Calculated properties

RhPt, (10-11) film, about 9 Å thick ({533} on the underlying cubic axes) by mBEEF → work function 5.45 eV
AsCrSe [Pca21, no. 29] by PBEsol+U → largest local magnetic moment (spin contribution) 3.274 μ_B
SSe2Sr3 [P-3m1, no. 164], neutral S vacancy defect (Vac_S), 24-atom cell, μi = μi(pure element) by PBEsol → formation enthalpy 4.82 eV
MoNb2S8V [Pmm2, no. 25], As dopant on a S site (As_S) (next to 1 Mo and 2 Nb), dopant: As, 6.25% by rVV10 → D(E) averaged from about 0.4 eV below to about 0.4 eV above EF 0.550 states/eV per atom, spin polarization near the Fermi level -13.11 %, M_tot per cell 3.367 μ_B, largest local magnetic moment (spin contribution) 0.972 μ_B